Calculated properties

Task: estimate the DD-r2SCAN result for a nearest-neighbor C(Si)–Cu(i) pair in diamond cubic silicon in Fd-3m, no. 227 (M_tot = 1 μ_B at q = 0, M_tot = 0 μ_B at q = -1, metastable state at q = 0) (remark: one charge is never the lowest (negative U); the pair isn't bound at some charges; such values missed their lab check).
Answer: Franck–Condon energy EFC in final charge state 0, from the ground-state geometry of initial charge state -1 0.38 eV and Franck–Condon energy EFC in final charge state -1, from the ground-state geometry of initial charge state 0 0.34 eV

Q: What does HSE06 give for a vacancy of C in 4H-SiC in P63mc (on the quasi-cubic site of C, net spin 1 μB at charge +1 and 0 μB at charge 0, in a metastable form at charge 0) (remark: such values missed their lab check)?
A: The Franck–Condon energy EFC in final charge state +1, from the ground-state geometry of initial charge state 0 is 0.71 eV, the S (q = +1, from the q = 0 geometry) is 16, the effective phonon frequency ħΩ for charge state +1 in the +1/0 configuration coordinate diagram is 39 meV, the Franck–Condon energy EFC in final charge state 0, from the ground-state geometry of initial charge state +1 is 0.66 eV, the S (q = 0, from the q = +1 geometry) is 15 and the effective phonon frequency ħΩ for charge state 0 in the +1/0 configuration coordinate diagram is 41 meV.